Q: What does HSE06 give for Zr at the Ge position (Zr_Ge) in ordered GeSe0.25S0.75 (space group P-1) (ordered alloy, Wyckoff position 2i with 2 S and 1 Se neighbors at an average distance of 2.48 Å)?
A: The zero-phonon line for electron capture in charge state +2 is 1.01 eV, the Franck–Condon shift for electron capture at charge +2 is 0.23 eV, the ⟨ħω⟩ (e⁻ capture, initial q = +2) is 25 meV, the lower limit of the Huang-Rhys parameter for electron capture at q = +2 is 9.0, the classical electron capture barrier for charge state +2 is 0.68 eV and the free-to-bound emission peak (radiative electron capture, initial q = +2) is 0.79 eV.

Task: estimate the r2SCAN result for the S-Cd pair (S_N–Cd_Ga) in gallium(III) nitride (GaN) (charge 0, Cs symmetry, atom: the defect's S, with 3 Ga and 1 Cd as neighbours).
Answer: ωE (stiffest axis, all other atoms clamped) 396 1/cm, Einstein wavenumber along the intermediate principal axis (all other atoms fixed) 394 1/cm and single-atom vibrational frequency in the softest direction with all other atoms frozen 350 1/cm

Q: What does r2SCAN-D4//rev-vdW-DF2 give for solid Ru(thd)3 (molecular crystal, SG C2/c, 4 f.u./primitive cell, hypothetical packing from the Sc analog, disordered structure modeled as ordered) (remark: the same calculation in rev-vdW-DF2 missed its lab check on differences between like compounds)?
A: The electronic energy change on sublimation (no vibrational terms) is 133.4 kJ/mol, the sublimation enthalpy at 298 K from the static energy with a −2RT correction is 128.5 kJ/mol and the D4 dispersion contribution to the static sublimation energy is 106.2 kJ/mol.

Task: estimate the HSE06 result for O interstitial defect in the vicinity of the orthorhombic Hf0.5Zr0.5O2(100)/a-SiO2 interface (0.2 Å into the orthorhombic Hf0.5Zr0.5O2 from interface 1, bonded to 1 Hf + 2 Zr at charge +1, bonded to 1 Hf + 2 Zr at charge -2) (remark: one site in one model; the defect moves or rebonds away from this site; this method missed its lab check).
Answer: 17O isotropic hyperfine interaction at the main spin-bearing atom, charge state +1 -49.3 MHz

Task: estimate the r2SCAN-D4/SMD//B3LYP-D4 result for the aqueous cleavage of the Ge-O bond of GeH(SiH3)2-OH (a cluster model of SiGe) by HF2⁻ (3 further explicit waters, etchant at 1 mol/L, associative path) (remark: this method missed its lab check; no saddle was found, so a constrained structure stands in for it).
Answer: Gibbs energy of activation Δ‡G for TS1 measured from the isolated reactants (formation of the Ge-F bond, 25 °C) 46.4 kJ/mol and free energy of the third transition state (Ge-O bond breaking) with respect to the isolated reactants at 25 °C 26.6 kJ/mol

Q: What does ωB97M-V/SMD//B3LYP-D4 give for the first transition state in the aqueous cleavage of the Si-O bond of Si(OSiH3)2(CH3)-OSiH3 (a cluster model of a low-k organosilicate) by water (helped by F⁻) (3 further explicit waters, etchant at 1 mol/L, associative path; at this point: Si-O forms)?
A: The Wiberg bond order between the central Si and the leaving O is 0.59.

Q: What does HSE06 give for the H-Al pair (H_i–Al_Hf) in o-hafnium dioxide (space group Pca2_1) (charge -1, spin 1/2, about C1 symmetry, nucleus: O with 4 Hf at 2.10 to 2.27 Å, 2.27 Å from the atom with the most spin) (remark: this charge is never the stable one; the electron may be partly the host's own)?
A: The smallest-magnitude principal value of the ¹⁷O hyperfine tensor is -6.34 MHz, the ¹⁷O HFC principal value Aii (second largest in magnitude) is -6.89 MHz, the ¹⁷O A-tensor eigenvalue of largest magnitude is -27.1 MHz and the core spin-polarisation contribution to A_iso(¹⁷O) is 4.47 MHz.

Task: estimate the harmonic transition-state theory on optB88-vdW//rev-vdW-DF2 result for the reaction AlH2(dmap)* → AlH2* + dmap* on Al/Cu-terminated θ-CuAl2(101) (dmap: 1-dimethylamino-2-propoxide) (remark: the same calculation in rev-vdW-DF2 missed its lab check on barriers; the barrier may be far too high, as the path may not begin at the reactant's lowest pose; DFT didn't follow the whole path).
Answer: log₁₀(k_−1/s⁻¹), reverse step, per site with θ = 1 for each reacting adsorbate, T = 300 °C 7.3 and base-10 logarithm of the reactive sticking coefficient at 300 °C 0.0

Task: estimate the rev-vdW-DF2 result for the band of the bend of CH bonded to two C and Ru (mixed with the C-C stretch of CH bonded to two C and Ru; the 2nd highest in wavenumber of 7 such; 2 modes per cell) at the reacting site after the step RuCp2 → Ru(C5H5)* + C5H5* on bare Ru(0001) surface (simulation cell of 1.0 nm²) (remark: not checked against measurements; the product may have lower forms).
Answer: infrared intensity I⊥ (per cell, field perpendicular to the surface plane) 0.0 km/mol

Q: What does LC-ωPBE-D3(BJ)/SMD//B3LYP-D4 give for the aqueous cleavage of the Si-O bond of Si(OH)F2-OSiH3 (a cluster model of SiO2) by water (4 further explicit waters, in pure water, associative path) (remark: this method missed its lab check)?
A: The ΔG(separated reactants → reactant complex) at 25 °C is 20.5 kJ/mol, the Gibbs energy of activation Δ‡G for TS1 measured from the isolated reactants (formation of the Si-O bond, 25 °C) is 35.0 kJ/mol, the Gibbs free energy at 25 °C of adduct intermediate Int1 referenced to the infinitely separated reactants is 21.5 kJ/mol, the Gibbs free energy change from the isolated reactants to the second transition state (hydrogen transfer) at 25 °C is 27.0 kJ/mol, the Gibbs free energy of the second intermediate (adduct) relative to the separated reactants at 25 °C is 20.5 kJ/mol and the free energy of the H-transfer transition state TS3 relative to the isolated reactants at 25 °C is 42.3 kJ/mol.

Q: What does PBEsol ΔSCF on r2SCAN+rVV10 geometries give for a surface W atom (bonded to O and 10 W, and to Cl of the adsorbate; 1.1 Å below the adsorbate-free surface's top heavy atom; one of 4 alike) beside the adsorbed product of the step TiCl4 → TiCl3* + Cl* on (110) surface of tungsten with a 2×1 superstructure of oxygen in threefold hollows at half-monolayer coverage (surface coverage 0.88 nm⁻²) (remark: its lab check passed, but had no case like this; the product may have lower forms)?
A: The W 4f7/2 binding energy (referenced to the Fermi level, calibrated to one measured line) is 31.51 eV and the W 4f7/2 core-level shift with respect to the substrate line is 0.12 eV.

Q: What does r2SCAN on HSE06 geometries give for the N-Al pair (N_O–Al_La) in A-type lanthanum(III) oxide (charge +2, spin 1/2, on the O site with 4 La at a mean 2.39 Å, about C1 symmetry, nucleus: La with 7 O at 2.33 to 2.82 Å and 1 N at 2.88 Å, 2.88 Å from the atom with the most spin) (remark: the isotropic part lacks core polarization)?
A: The isotropic hyperfine constant a_iso of ¹³⁹La is -14.2 MHz and the lanthanum-139 axial hyperfine parameter b (with A∥ = a + 2b) is 4.28 MHz.

Q: What does r2SCAN give for an O atom (bonded to 2 Ga and 1 Zn; 1.81 Å from the defect) at an O vacancy holding two H (charge +2; as one H on metal and a hydroxyl; the missing O was bonded to 2 Ga and 1 Zn; nearest metals Ga at 1.8 Å, Zn at 2.2 Å, Ga at 2.9 Å, Zn at 3.1 Å and Ga at 3.2 Å) in amorphous Ga-Zn oxide (Ga:Zn = 1:1) (remark: not checked against measurements; a learned potential made the glass; without the cell's charged background, about 0.2 eV higher per unit of positive charge; with the core hole its sign may differ)?
A: The initial-state oxygen 1s core-electron binding energy minus its mean value in the film without defects is 0.96 eV and the O 1s binding energy shift without final-state effects, relative to the same atom in the absence of the defect is 0.41 eV.

Q: What does harmonic transition-state theory on r2SCAN+rVV10//rev-vdW-DF2 give for the transfer of one oxygen atom from adsorbed IrO(acac) to the Ir(100) surface to leave adsorbed Ir(acac) (acac: acetylacetonate) (remark: the same calculation in rev-vdW-DF2 missed its lab check on barriers)?
A: The log10 of the rate constant of the forward reaction in s⁻¹ at 200 °C is 5.3, the log10 of the rate constant of the forward reaction in s⁻¹ at 300 °C is 6.7, the log10 of the rate constant of the forward reaction in s⁻¹ at 400 °C is 7.7 and the log₁₀(k_−1/s⁻¹), reverse step, per site with θ = 1 for each reacting adsorbate, T = 300 °C is 3.9.

Q: What does HSE06 give for an interstitial Ir atom (Ir_i) in α-quartz silicon dioxide (space group P3_221) (charge 0, spin 1/2, about C1 symmetry, nucleus: Ir with 2 O at 1.97 to 2.11 Å and 1 Si at 2.25 Å, part of the defect and with the most spin) (remark: transition-metal guests' couplings missed their lab check; much of the isotropic part may be the PAW potential's error; the PAW potential made test molecules' isotropic parts too large; the orbital term is left out, and may be large; the isotropic part lacks core polarization; in a test radical the isotropic part was over 25% off the all-electron value)?
A: The A_iso(¹⁹³Ir) is 323 MHz.

Q: What does TASK give for O_i near the interfaces of the ZrO2/SiO2/Si(001) stack (1.5 Å into the amorphous SiO2 from interface 3, the second interface of SiO2 with ZrO2, bonded to 1 O + 1 Si at charge 0, bonded to 2 Si at charge -2) (remark: one site in one model; shallow levels aren't counted)?
A: The charge state of lowest formation energy over the whole Si band gap is -2 e.

Q: What does r2SCAN on r2SCAN+rVV10 geometries give for a surface O atom (bonded to H and Si, and to Al of the adsorbate; donating an H bond to N; 0.1 Å below the adsorbate-free surface's top heavy atom) beside intact adsorbed AlMe3 on (0001) surface of β-Si3N4 with OH and NH coverages of 6.0 and 6.0 nm⁻² (surface coverage 0.67 nm⁻²) (remark: the surface is metastable, as it has a lower form)?
A: The ground-state Bader charge of O is -1.58 e and the Bader charge on O in the core-hole state, including the charge of the hole is -0.95 e.

Task: estimate the PBEsol result for Hf0.5Zr0.5O2 in the monoclinic P21/c phase, La substituting on 6.25% of cation sites and Cl on 3.12% of anion sites (zero external stress, random alloy modelled by one Hf15Zr15La2O62Cl2 SQS) (remark: not checked against measurements).
Answer: shortest axis of the pseudocubic unit cell 5.155 Å, intermediate edge length of the pseudocubic cell 5.283 Å and max(apc, bpc, cpc) 5.284 Å

Task: estimate the RPBE on r2SCAN geometries result for dissolved Ga in TiN (space group Fm-3m) (rich limits set by the pure elements or spontaneous vacancies, ignoring other compounds) (remark: the same calculation in r2SCAN missed its lab check).
Answer: equilibrium activation energy for diffusion by the N vacancy mechanism, relative to its most stable site (Ti-rich limit) 3.90 eV and N-rich equilibrium activation enthalpy of diffusion via V_N, with its most stable site as the zero of energy 9.19 eV

Task: estimate the r2SCAN result for a Ga atom (neighbours O at 1.83, 1.93 and 1.93 Å; H at 1.59 Å; nearest metal Zn at 2.80 Å; 1.59 Å from the defect) at an O vacancy holding one H (charge -1; as H on metal; the missing O was bonded to 2 In and 1 Ga; nearest metals Ga at 2.0 Å, In at 2.4 Å, In at 2.4 Å, Zn at 3.1 Å and Ga at 3.1 Å) in a-InGaZnO (In:Ga:Zn = 2:1:3) (remark: such values missed their lab check; a learned potential made the glass; it may ionize in a larger cell; metals trap two of the electrons, and in HSE06 such forms are almost never as stable as charge +1; includes a lasting rearrangement of the glass).
Answer: ⁷¹Ga quadrupole coupling C_Q (eQV_zz/h) 25.6 MHz and ηQ 0.53

Q: What does RPBE give for one Pd atom adsorbed on two epitaxial Pd monolayers constrained to the in-plane lattice of their Mo(110) substrate (remark: not checked against measurements; the adatom is partly embedded, or the surface buckles under it; probably depends on the cell's size; the added element's arrangement is assumed)?
A: The lowest hopping diffusion barrier is 0.396 eV and the exchange diffusion barrier with a surface atom is 1.048 eV.

Q: What does HSE06 on r2SCAN geometries give for an O atom (bonded to 2 In and 1 Zn; to 3 In and 1 Zn without the defect; 3.19 Å from the defect) at an O vacancy holding one H (charge -1; as H on metal; the missing O was bonded to 4 Zn; nearest metals Zn at 1.6 Å, Zn at 1.6 Å, Zn at 1.8 Å, Zn at 2.1 Å and Zn at 3.3 Å) in amorphous In-Zn oxide (In:Zn = 1:2) (remark: such values missed their lab check; a learned potential made the glass; it may ionize in a larger cell; metals trap two of the electrons, and in HSE06 such forms are almost never as stable as charge +1)?
A: The electric quadrupole coupling constant C_Q of the O-17 nucleus is 2.96 MHz.

Task: estimate the r2SCAN on r2SCAN+rVV10 geometries result for a Br atom (in Br3Ti; bonded to Ti; one of 2 alike) of the adsorbed product of the step O-H* + TiBr4 → O-TiBr3* + HBr on TiO2(001) (anatase, hydroxylated, terminal OH at 4.7 nm⁻²) (surface coverage 0.78 nm⁻²) (remark: the real surface's full reconstruction is left out; the product may have lower forms).
Answer: ground-state Bader charge of Br -0.49 e, Bader charge on Br in the core-hole state, including the charge of the hole 0.12 e, adsorbate's uptake of Bader electrons in response to core ionisation (overstates the charge transfer) 0.21 and max–min spread in initial-state Br 3d5/2 chemical shifts among like atoms 0.09 eV

Task: estimate the r2SCAN result for F at a vacancy of Ru near Ru on Al's site in ruthenium aluminide (RuAl) (space group Pm-3m) (remark: not checked against measurements; it's magnetic in only some functionals).
Answer: formation energy relative to that of F on Al's site -1.75 eV

Q: What does r2SCAN give for As at the coincidence-site interface joining Mo(001) to TiN(001) (1 solute per 0.79 nm², 8:9 surface unit cell match, twist angle 45°, TiN strain -0.7% and -0.7%) (remark: not checked against measurements; an idealized interface, with no sites tried inside the TiN)?
A: The ΔE_seg for the most stable segregation site, bulk Mo substitutional reference (negative = attractive) is -2.22 eV.

Task: estimate the RPBE result for Mn adatom on bare WC(0001), W-terminated (remark: the same calculation in r2SCAN+rVV10 missed its lab check on barriers; functionals disagree on its spin).
Answer: lowest hopping diffusion barrier 0.109 eV

Q: What does RPBE//rev-vdW-DF2 give for cyclo[C(CH3)(O)CHCCHCH]_ads → cyclo[C(CH3)(O)CHCCCH]_ads + H_ads at the rhodium (100) surface (remark: not checked against measurements)?
A: The ΔrE for separately adsorbed species is 0.17 eV.

Q: What does r2SCAN give for an O atom (bonded to 1 Ga and 2 Zn; 3.01 Å from the defect) at interstitial H (charge +1; as a hydroxyl; nearest metals Zn at 2.4 Å, In at 2.5 Å, Zn at 2.6 Å, Ga at 2.8 Å and Zn at 3.5 Å) in a-InGaZnO (In:Ga:Zn = 1:3:2) (remark: not checked against measurements; a learned potential made the glass; without the cell's charged background, about 0.2 eV higher per unit of positive charge; with the core hole its sign may differ)?
A: The initial-state oxygen 1s core-electron binding energy minus its mean value in the film without defects is -0.10 eV and the O 1s binding energy shift without final-state effects, relative to the same atom in the absence of the defect is 0.17 eV.

Q: What does HSE06//r2SCAN+rVV10 give for the reaction H(surface) + HF(g) → F(surface) + H2(g) on mixed H/F-terminated Ge(100)-(2×1), made from the one-H-per-dimer-atom surface by replacing 3.1 H per nm² with F (cell area 1.28 nm²) (remark: r2SCAN+rVV10 missed its lab check on metals)?
A: The mean energy change of the reaction on going from zero to this coverage is -0.17 eV and the average ΔE of reaction over the coverage range from 1.6 per nm² to the present coverage is -0.15 eV.

Q: What does DD-PBE0 on HSE06 geometries give for the Ge-Ge pair (Ge_Al–Ge_Al) in α-aluminium oxide (space group R-3c) (charge +1, spin 1/2, about C3 symmetry, nucleus: O with 2 Al at 1.85 to 1.88 Å and 1 Ge at 1.93 Å, 2.25 Å from the atom with the most spin, mean of 3 alike) (remark: this charge is never the stable one; the sign means little, as η is near 1)?
A: The ¹⁷O CQ is 3.30 MHz.

Q: What does HSE06 on r2SCAN+rVV10 geometries give for a 4-layer stack of MoSi2N4 in AbBcBbA CaAbAaC AbBcBbA BcCaCcB stacking (site order: bottom to top, uppercase = anion) (remark: not checked against measurements)?
A: The VBM at Γ relative to the vacuum level above is -5.588 eV, the VBM weight on layer 1 from the bottom is 6 %, the VBM weight on layer 2 from the bottom is 87 %, the VBM weight on layer 3 from the bottom is 7 %, the VBM weight on layer 4 from the bottom is 0.00 % and the conduction band minimum at K relative to the top vacuum level is -3.492 eV.

Task: estimate the LAK with a full core hole on r2SCAN geometries result for an O atom (neighbours Zn at 1.89 Å (which has 4 O), Zn at 1.93 Å (4 O), Zn at 2.09 Å (4 O), In at 2.11 Å (5 O)) in amorphous ternary oxide containing indium and zinc in a mole ratio of 1 to 3 (pristine, quenched model 6, 1 eV broadening, energies calibrated against the measured ZnO peak) (remark: such values missed their lab check; a learned potential made the glass).
Answer: onset energy of the oxygen K-edge NEXAFS spectrum at the 0.25 Mb level 531.85 eV, normalized first moment of the O K-edge XAS spectrum over 528–548 eV 538.91 eV, O K-edge XAS peak position (1st of 4 peaks) 533.9 eV, position of the 2nd of 4 oxygen K-edge absorption peaks 537.3 eV, O K-edge absorption peak energy (3rd of 4 peaks) 539.0 eV and energy position of peak 4 of 4 in the O K-edge X-ray absorption near-edge structure 543.2 eV